wurtzite Al0.67Sc0.33N with B on 16.7% of the cation sites, (0001) film at -1% biaxial strain, one quasi-random Al24Sc16B8N48 cell, single domain by PBEsol (remark: the same calculation in r2SCAN+rVV10 missed its lab check) -> out-of-plane d33,f of a substrate-clamped film 11.26 pm/V
Hf0.5Zr0.5O2:Ca (Pca2₁, 3.12% cation-site substitution, 1.56% of O sites vacant for charge balance), (001) film, +2% biaxial strain, Zr16Hf15CaO63 SQS cell, single domain, axis 1 = long axis, axis 3 ∥ P (fluorite reference) by LDA (remark: not checked against measurements) -> out-of-plane d33,f of a substrate-clamped film -5.78 pm/V
Hf-substituted wurtzite AlN (cation-site fraction 6.25%) with compensating cation vacancies (cation-site fraction 2.08%), (0001) thin film under 0% biaxial strain, one quasirandom Al44Hf3N48 supercell, monodomain state by r2SCAN (remark: the same calculation in r2SCAN+rVV10 missed its lab check) -> out-of-plane d33,f of a substrate-clamped film 5.01 pm/V
wurtzite AlN with Ca on 16.7% of the cation sites and Ti on 16.7% of the cation sites, (0001) film at +2% biaxial strain, one quasi-random Al32Ca8Ti8N48 cell, single domain by r2SCAN+rVV10 (remark: this method missed its lab check) -> out-of-plane d33,f of a substrate-clamped film 9.43 pm/V
polar orthorhombic (Pca21) HfO2, (111) film at -3% biaxial strain, single domain, axis 1 the long one and 3 along the polarization as counted from fluorite by r2SCAN+rVV10 (remark: not checked against measurements) -> out-of-plane d33,f of a substrate-clamped film -3.03 pm/V
ZrO2:Mg (Pca2₁, 3.12% cation-site substitution, 1.56% of O sites vacant for charge balance), (111) film, +2% biaxial strain, Zr31MgO63 SQS cell, single domain, axis 1 = long axis, axis 3 ∥ P (fluorite reference) by r2SCAN+rVV10 (remark: not checked against measurements) -> out-of-plane d33,f of a substrate-clamped film 1.33 pm/V
wurtzite-type AlN with gadolinium substituted on 33.3% of the cation sites, (0001) thin film under -1% biaxial strain, one quasirandom Al32Gd16N48 supercell, monodomain state by r2SCAN (remark: the same calculation in r2SCAN+rVV10 missed its lab check) -> out-of-plane d33,f of a substrate-clamped film 6.09 pm/V
wurtzite-type GaN with lanthanum substituted on 8.33% of the cation sites, (0001) thin film under -1% biaxial strain, one quasirandom Ga44La4N48 supercell, monodomain state by LDA (remark: the same calculation in r2SCAN+rVV10 missed its lab check) -> out-of-plane d33,f of a substrate-clamped film 2.45 pm/V
HfO2:Gd (Pca2₁, 6.25% cation-site substitution, 1.56% of O sites vacant for charge balance), (111) film, +3% biaxial strain, Hf30Gd2O63 SQS cell, single domain, axis 1 = long axis, axis 3 ∥ P (fluorite reference) by r2SCAN (remark: not checked against measurements; functionals disagree widely) -> out-of-plane d33,f of a substrate-clamped film 0.18 pm/V
wurtzite-type GaN with lutetium substituted on 16.7% of the cation sites, (0001) thin film under +2% biaxial strain, one quasirandom Ga40Lu8N48 supercell, monodomain state by r2SCAN+rVV10 (remark: this method missed its lab check) -> out-of-plane d33,f of a substrate-clamped film 6.57 pm/V
wurtzite-type GaN with gadolinium substituted on 33.3% of the cation sites, (0001) thin film under +3% biaxial strain, one quasirandom Ga32Gd16N48 supercell, monodomain state by r2SCAN+rVV10 (remark: this method missed its lab check) -> out-of-plane d33,f of a substrate-clamped film 9.71 pm/V
wurtzite AlN with Ca on 16.7% of the cation sites and Hf on 16.7% of the cation sites, (0001) film at -2% biaxial strain, one quasi-random Al32Ca8Hf8N48 cell, single domain by r2SCAN+rVV10 (remark: this method missed its lab check) -> out-of-plane d33,f of a substrate-clamped film 4.93 pm/V
ZrO2:Gd (Pca2₁, 6.25% cation-site substitution, 1.56% of O sites vacant for charge balance), (111) film, -1% biaxial strain, Zr30Gd2O63 SQS cell, single domain, axis 1 = long axis, axis 3 ∥ P (fluorite reference) by r2SCAN (remark: not checked against measurements; functionals disagree widely) -> out-of-plane d33,f of a substrate-clamped film -2.11 pm/V
polar orthorhombic (Pca21) ZrO2 with Sr on 6.25% of the cation sites and compensating vacancies on 3.12% of the O sites, (111) film at -2% biaxial strain, one quasi-random Zr30Sr2O62 cell, single domain, axis 1 the long one and 3 along the polarization as counted from fluorite by LDA (remark: not checked against measurements; the polar phase is strongly distorted; functionals disagree widely) -> out-of-plane d33,f of a substrate-clamped film -2.23 pm/V
wurtzite-type GaN with scandium substituted on 33.3% of the cation sites, (0001) thin film under 0% biaxial strain, one quasirandom Ga32Sc16N48 supercell, monodomain state by LDA (remark: the same calculation in r2SCAN+rVV10 missed its lab check) -> out-of-plane d33,f of a substrate-clamped film 7.90 pm/V
cerium-doped Hf0.5Zr0.5O2 in the polar Pca2_1 phase, Ce on 12.5% of cation sites, (001) film, 0% biaxial strain, Hf14Zr14Ce4O64 SQS cell, single domain, axis 1 = long axis, axis 3 ∥ P (fluorite reference) by LDA (remark: not checked against measurements) -> out-of-plane d33,f of a substrate-clamped film -4.43 pm/V
HfO2:(Al,Ta) in the polar Pca2₁ phase, on 6.25% and 6.25% of cation sites respectively, (001) film, 0% biaxial strain, Hf28Al2Ta2O64 SQS cell, single domain, axis 1 = long axis, axis 3 ∥ P (fluorite reference) by PBEsol (remark: not checked against measurements) -> out-of-plane d33,f of a substrate-clamped film -3.80 pm/V
wurtzite Al0.75Sc0.25N with Hf on 6.25% of the cation sites and compensating vacancies on 2.08% of the cation sites, (0001) film at -2% biaxial strain, one quasi-random Al32Sc12Hf3N48 cell, single domain by LDA (remark: the same calculation in r2SCAN+rVV10 missed its lab check) -> out-of-plane d33,f of a substrate-clamped film 11.09 pm/V
ZrO2:La (Pca2₁, 6.25% cation-site substitution, 1.56% of O sites vacant for charge balance), (001) film, 0% biaxial strain, Zr30La2O63 SQS cell, single domain, axis 1 = long axis, axis 3 ∥ P (fluorite reference) by r2SCAN+rVV10 (remark: not checked against measurements) -> out-of-plane d33,f of a substrate-clamped film -4.87 pm/V
Hf0.5Zr0.5O2:Dy (Pca2₁, 18.8% cation-site substitution, 4.69% of O sites vacant for charge balance), stress-free, one Hf13Zr13Dy6O61 SQS, monodomain, 1 = long axis, 3 = polarization direction with fluorite as the nonpolar reference by r2SCAN (remark: not checked against measurements; the polar phase is strongly distorted; a more distorted form of the stress-free polar phase is lower; functionals disagree widely) -> d33,f of a substrate-clamped film along the c axis -0.68 pm/V
wurtzite-structure AlN containing 8.33 at.% zinc and 8.33 at.% zirconium relative to total cations, (0001) thin film under -1% biaxial strain, one quasirandom Al40Zn4Zr4N48 supercell, monodomain state by r2SCAN+rVV10 (remark: this method missed its lab check) -> out-of-plane d33,f of a substrate-clamped film 4.48 pm/V
Hf0.5Zr0.5O2:Sr (Pca2₁, 3.12% cation-site substitution, 1.56% of O sites vacant for charge balance), (001) film, +1% biaxial strain, Zr16Hf15SrO63 SQS cell, single domain, axis 1 = long axis, axis 3 ∥ P (fluorite reference) by r2SCAN (remark: not checked against measurements) -> out-of-plane d33,f of a substrate-clamped film -4.62 pm/V
polar orthorhombic ZrO2 (space group Pca2₁), (111)-oriented film, ε = -2% (biaxial), monodomain, x1 along the long cell axis, x3 along P referenced to fluorite by r2SCAN+rVV10 (remark: not checked against measurements) -> out-of-plane d33,f of a substrate-clamped film -3.53 pm/V
Hf0.5Zr0.5O2:(Ge,Ti) in the polar Pca2₁ phase, on 6.25% and 6.25% of cation sites respectively, stress-free, one Hf14Zr14Ge2Ti2O64 SQS, monodomain, 1 = long axis, 3 = polarization direction with fluorite as the nonpolar reference by PBEsol (remark: not checked against measurements; functionals disagree widely) -> d33,f of a substrate-clamped film along the c axis -5.49 pm/V